LDA predicts that titanium lead oxide (Ti₃PbO) (space group Pm-3m, no. 221) (remark: doubtful) has an elastic constant C11 of 99.32 GPa, an elastic constant C12 of 187.9 GPa and an elastic constant C44 of 22.35 GPa.
EAM (force field) predicts that Ti5Al3 (space group I4/mcm) has an elastic constant C11 of 132.4 GPa, an elastic constant C12 of 70.64 GPa, an elastic constant C13 of 53.10 GPa, an elastic constant C33 of 146.3 GPa and an elastic constant C44 of -5.51 GPa.
HSE06 gives the Ni-Cu-In compound Ni₂CuIn (space group Fm-3m, no. 225) (remark: doubtful: the cell is unstable against strain in DFT) an elastic constant C11 of 129.7 GPa, an elastic constant C12 of 156.1 GPa and an elastic constant C44 of 90.21 GPa.
MACE-MPA-0 (machine-learned potential) predicts that Mg₂Au₂AsSb (space group P3m1, no. 156) has an elastic constant C11 of 76.09 GPa, an elastic constant C12 of 78.73 GPa, an elastic constant C13 of 44.28 GPa, an elastic constant C33 of 77.65 GPa and an elastic constant C44 of 10.61 GPa.
PET-MAD-S 1.6 (machine-learned potential) gives barium silver antimonide (BaAg₄Sb₂) (space group R-3m, no. 166) an elastic constant C11 of 97.02 GPa, an elastic constant C12 of 46.18 GPa, an elastic constant C13 of 26.86 GPa, an elastic constant C33 of 74.96 GPa and an elastic constant C44 of 5.18 GPa.
MACE-MPA-0 (machine-learned potential) gives calcium nickel antimonide (CaNi₄Sb₂) (space group R-3m, no. 166) an elastic constant C11 of 156.6 GPa, an elastic constant C12 of 65.01 GPa, an elastic constant C13 of 43.97 GPa, an elastic constant C33 of 87.75 GPa and an elastic constant C44 of 16.67 GPa.
MACE-MPA-0 (machine-learned potential) gives the Ir-Ag-Cu-Ga compound IrAgCu₂Ga₄ (space group P3m1, no. 156) an elastic constant C11 of 137.4 GPa, an elastic constant C12 of 97.40 GPa, an elastic constant C13 of 74.69 GPa, an elastic constant C33 of 149.6 GPa and an elastic constant C44 of 10.82 GPa.
PBEsol predicts that MoRu (space group Pm-3m) (remark: doubtful: the cell is unstable against strain in DFT) has an elastic constant C11 of 49.15 GPa, an elastic constant C12 of 416.4 GPa and an elastic constant C44 of 86.25 GPa.